compound	symmetry	functional	N(E$_F$) [per eV per atom]
TiScO	P4/nmm, No. 129	r2SCAN meta-GGA	0.61
Y3PdGa5	P-62m	r2SCAN meta-GGA	0.26
Ca5Zn2Sn5	Immm	r2SCAN meta-GGA	0.25
CuY$_4$Te$_2$Se	P2/m, No. 10	r2SCAN+rVV10	0.64
Zn$_3$RhBa$_2$	Fmmm, No. 69	r2SCAN meta-GGA	0.73
LaAuSe	P4/nmm	r2SCAN+rVV10	0.16
Cu2ZrTeSeS	C2/m	r2SCAN meta-GGA	0.045
IrTcHf$_2$	Fm$\bar{3}$m, No. 225	r2SCAN meta-GGA	0.15